DFT results

PBEsol gives trigonal Cu1 In1 Ni1 (P3m1, #156) an electronic DOS in a window of about ±0.2 eV centered on the Fermi energy of 0.520 states/eV per atom. WC gives tetragonal Al3 Cu1 (P4/mmm, #123) an electronic DOS in a window of about ±0.2 eV centered on the Fermi energy of 0.330 states/eV per atom and an average Fermi velocity of 10.03 10⁵ m/s. PBEsol predicts that tetragonal Nb1 O6 Pb2 Zr1 (P4/mmm, #123) (at 20 GPa) has an electronic DOS in a window of about ±0.2 eV centered on the Fermi energy of 0.318 states/eV per atom. PBE predicts that MnP-type palladium monogermanide (Pnma, #62) has an electronic DOS in a window of about ±0.2 eV centered on the Fermi energy of 0.290 states/eV per atom. PBEsol predicts that monoclinic ordered HfTa0.5Nb0.5C2 (C2/m, #12) (+1.5% biaxial strain in the (001) plane) has an electronic DOS in a window of about ±0.2 eV centered on the Fermi energy of 0.304 states/eV per atom, a strain-induced change in total energy of 10.36 meV per atom and an average in-plane normal stress (+ tensile, − compressive) of 9.331 GPa. PBE gives tetragonal Ba2 Hf1 Mn1 O6 (P4/mmm, #123) (on the lattice of Ba2TiMnO6) (remark: doubtful) an electronic DOS in a window of about ±0.2 eV centered on the Fermi energy of 0.139 states/eV per atom and a spin polarisation near the Fermi level of 96.69 %. RPBE gives trigonal N3 Ta2 Zr1 (P-3m1, #164) an electronic DOS in a window of about ±0.2 eV centered on the Fermi energy of 0.363 states/eV per atom. LDA gives WMoP2Br2 (P-6m2) (at 1 GPa) an electronic DOS in a window of about ±0.2 eV centered on the Fermi energy of 0.936 states/eV per atom. r²SCAN+rVV10 gives NbSnS2Se2 (Cm) (+3.6% shear strain between [010] and [100]) an electronic DOS in a window of about ±0.2 eV centered on the Fermi energy of 0.377 states/eV per atom. r2SCAN predicts that CrB-type scandium monosilicide (Cmcm, #63) has an electronic DOS in a window of about ±0.2 eV centered on the Fermi energy of 0.479 states/eV per atom, an average Fermi velocity of 4.588 10⁵ m/s and a Tm of 2114 K. In the lab, ScSi (Cmcm) shows a melting point of 1785 °C (possibly incongruent). PBE predicts that cubic Ru1 W7 (Im-3m, #229) (+1.6% uniaxial strain along [111], other dimensions held) has an electronic DOS in a window of about ±0.2 eV centered on the Fermi energy of 0.692 states/eV per atom. PBE gives trigonal cadmium germanium nitride (P3m1, #156) (at 3 GPa) an electronic DOS in a window of about ±0.2 eV centered on the Fermi energy of 0.124 states/eV per atom. PW91 gives monoclinic Al2 B6 Mn1 (C2/m, #12) an electronic DOS in a window of about ±0.2 eV centered on the Fermi energy of 0.250 states/eV per atom, a spin polarisation near the Fermi level of 4.61 % and a max. atomic spin moment ms of 2.383 Bohr magnetons. PBE gives tetragonal Hf1 O4 V1 (P4/mmm, #123) an electronic DOS in a window of about ±0.2 eV centered on the Fermi energy of 0.292 states/eV per atom, a spin polarisation near the Fermi level of 100 % and a max. atomic spin moment ms of 1.232 Bohr magnetons. LDA+SOC predicts that cubic Al2 Li1 (Fm-3m, #225) (on the lattice of AuAl2) has an electronic DOS in a window of about ±0.2 eV centered on the Fermi energy of 0.387 states/eV per atom and an average Fermi velocity of 10.73 10⁵ m/s. rev-vdW-DF2 gives hexagonal gallium(III) arsenide (P63/mmc, #194) (remark: doubtful) an electronic DOS in a window of about ±0.2 eV centered on the Fermi energy of 0.183 states/eV per atom. PBE gives CoRu (Pm-3m) (on the lattice of CoFe) an electronic DOS in a window of about ±0.2 eV centered on the Fermi energy of 1.569 states/eV per atom, an average Fermi velocity of 3.354 10⁵ m/s, a spin polarisation near the Fermi level of -51.63 % and a max. atomic spin moment ms of 1.253 Bohr magnetons. PBE predicts that hexagonal C2 Sc1 (P6/mmm, #191) has an electronic DOS in a window of about ±0.2 eV centered on the Fermi energy of 0.346 states/eV per atom and an average Fermi velocity of 6.380 10⁵ m/s. PBE gives orthorhombic hafnium disilicide (Fddd, #70) an electronic DOS in a window of about ±0.2 eV centered on the Fermi energy of 0.304 states/eV per atom. PBE predicts that L21 Co2FeAl (remark: doubtful) has an electronic DOS in a window of about ±0.2 eV centered on the Fermi energy of 0.254 states/eV per atom and a spin polarisation near the Fermi level of 68.72 %. RPBE predicts that La3Si2 (P4/mbm) (at 3 GPa) has an electronic DOS in a window of about ±0.2 eV centered on the Fermi energy of 1.121 states/eV per atom. PBE predicts that monoclinic B7 C1 Cr1 V1 (Pm, #6) (+2.25% biaxial strain in the (001) plane, other dimensions held) has an electronic DOS in a window of about ±0.2 eV centered on the Fermi energy of 0.144 states/eV per atom. r²SCAN+rVV10 predicts that β-molybdenum digermanide (+2.4% shear strain between [100] and [001]) has an electronic DOS in a window of about ±0.2 eV centered on the Fermi energy of 0.160 states/eV per atom and an average Fermi velocity of 4.195 10⁵ m/s. PBEsol predicts that tetragonal Cr4 N3 (I4/mmm, #139) (remark: doubtful) has an electronic DOS in a window of about ±0.2 eV centered on the Fermi energy of 0.954 states/eV per atom, a spin polarisation near the Fermi level of 16.93 % and a max. atomic spin moment ms of 1.838 Bohr magnetons. PBE predicts that AlSn2N (P63/mmc) (on the lattice of InSn2N) (remark: doubtful: the k-mesh, or the interpolation on it, may be too coarse) has an electronic DOS in a window of about ±0.2 eV centered on the Fermi energy of 0.395 states/eV per atom. PBE gives cubic perovskite CaMoO3 an electronic DOS in a window of about ±0.2 eV centered on the Fermi energy of 0.369 states/eV per atom. r2SCAN gives tetragonal Cr1 N3 Zr2 (I4/mmm, #139) an electronic DOS in a window of about ±0.2 eV centered on the Fermi energy of 0.262 states/eV per atom, a spin polarisation near the Fermi level of 2.94 % and a max. atomic spin moment ms of 3.164 Bohr magnetons. MS2 predicts that rhombohedral silver antimony diselenide (R-3m, #166) (on the lattice of AgAsSe2) has an electronic DOS in a window of about ±0.2 eV centered on the Fermi energy of 0.196 states/eV per atom and an average Fermi velocity of 5.701 10⁵ m/s. PBEsol+D3(BJ) predicts that B32 LiGa (on the lattice of LiAl) has an electronic DOS in a window of about ±0.2 eV centered on the Fermi energy of 0.185 states/eV per atom and an average Fermi velocity of 5.509 10⁵ m/s. PBEsol predicts that cubic cuprous telluride (F-43m, #216) has an electronic DOS in a window of about ±0.2 eV centered on the Fermi energy of 0.268 states/eV per atom and an average Fermi velocity of 4.995 10⁵ m/s. optB88-vdW gives tetragonal Ag4 Cd1 La2 Tl1 (P4/mmm, #123) an electronic DOS in a window of about ±0.2 eV centered on the Fermi energy of 0.716 states/eV per atom. PBEsol gives CoNiSi2 (P4mm) (on the lattice of PtNiSi2) an electronic DOS in a window of about ±0.2 eV centered on the Fermi energy of 0.557 states/eV per atom and an average Fermi velocity of 3.009 10⁵ m/s.